When Pd2GeSi (Pmc21) is calculated with PET-OMat-S (machine-learned potential), the ΔEf is -0.47 eV atom⁻¹.

When CoNiSi2Sb2 (R3m) is calculated with GGA-PBE, the ΔEf is -0.05 eV atom⁻¹.

We ran PET-OMat-S+D3(BJ) (machine-learned potential) on BiPSeTe2 (R3m) and found that its ΔEf is -0.06 eV atom⁻¹.

When BiRb6As (P4/mmm) is calculated with GGA-PBE, the ΔEf is -0.26 eV atom⁻¹.

We ran GGA-PBEsol on GaAl2In2P5 (C2) and found that its ΔEf is -0.39 eV atom⁻¹.

We ran GGA-PBEsol on SnLa2N2S2 (P-6m2) (remark: doubtful: it includes the strain energy of another functional's geometry) and found that its ΔEf is -0.95 eV atom⁻¹.

We ran GGA-PBE on Ti2ZnP2Cl2 (Cm) and found that its ΔEf is -0.86 eV atom⁻¹.

We ran PBE+U on Ag2Mn3TiO8 (Cmc21) and found that its ΔEf is -1.83 eV atom⁻¹.

When Sn2NiYO7 (Cmme) is calculated with PBE+U, the ΔEf is -2.19 eV atom⁻¹.

We ran LAK on Au3AgIn (P3m1) (remark: doubtful: it includes the strain energy of another functional's geometry) and found that its ΔEf is 0.03 eV atom⁻¹.

We ran PBE+D3(BJ) on Hg3S2Se (I-4m2) and found that its ΔEf is -0.21 eV atom⁻¹.

We ran GGA-PBE on SnSi2Ge3 (C222) (remark: doubtful: it includes the strain energy of another functional's geometry) and found that its ΔEf is 0.08 eV atom⁻¹.

We ran PBE+SOC on CaCdAsI (Pmm2) and found that its ΔEf is -0.79 eV atom⁻¹.

When Ga2InAlP3As (Ima2) is calculated with GGA-PBEsol, the ΔEf is -0.35 eV atom⁻¹.

We ran vdW-DF-cx on WTi2SnS8 (C2/m) (remark: doubtful: it includes the strain energy of another functional's geometry) and found that its ΔEf is -0.99 eV atom⁻¹.

When Nb3Ge (Pm-3m) is calculated with PET-OMAD-S (machine-learned potential), the ΔEf is -0.22 eV atom⁻¹.

When NbWTi2O8 (P2/m) is calculated with TPSS (remark: doubtful: it includes the strain energy of another functional's geometry), the ΔEf is -2.60 eV atom⁻¹.

When In7P6As (R3m) is calculated with PET-OMat-S (machine-learned potential), the ΔEf is -0.23 eV atom⁻¹.

We ran SevenNet-l3i5 (machine-learned potential) on RbSnF3 (Pm-3m) and found that its ΔEf is -2.49 eV atom⁻¹.

When Cu2SiO4 (Fd-3m) is calculated with GGA-PBEsol, the ΔEf is -1.41 eV atom⁻¹.

We ran GGA-PBEsol on SrGeSb (R3) and found that its ΔEf is -0.45 eV atom⁻¹.

We ran PET-OMat-S (machine-learned potential) on NiPtCo (I4mm) and found that its ΔEf is -0.06 eV atom⁻¹.

When ScSi2NbO8 (I-4m2) is calculated with GGA-PBEsol, the ΔEf is -3.01 eV atom⁻¹.

We ran PET-OMat-S (machine-learned potential) on Ta2WHfSi4 (Pm) and found that its ΔEf is -0.41 eV atom⁻¹.

When Ir4SiGe (P-6m2) is calculated with r²SCAN, the ΔEf is -0.14 eV atom⁻¹.

We ran GGA-PBE on Fe3Y3Ge2Si (P63/mmc) and found that its ΔEf is -0.44 eV atom⁻¹.

When TiHfSe4 (Cmmm) is calculated with PET-OMat-S (machine-learned potential), the ΔEf is -1.06 eV atom⁻¹.

We ran PBE+D3 on Cd3PAs (P-6m2) and found that its ΔEf is 0.01 eV atom⁻¹.

We ran r²SCAN+D3(BJ) on Bi2Li3K3 (P-6m2) and found that its ΔEf is -0.40 eV atom⁻¹.

When TaWMoAs3 (Amm2) is calculated with revTPSS (remark: doubtful: it includes the strain energy of another functional's geometry), the ΔEf is -0.26 eV atom⁻¹.

We ran r²SCAN on ThSbS (P4/nmm) and found that its ΔEf is -1.55 eV atom⁻¹.

We ran PET-OMat-S (machine-learned potential) on AgCo2 (P-3m1) and found that its ΔEf is 0.29 eV atom⁻¹.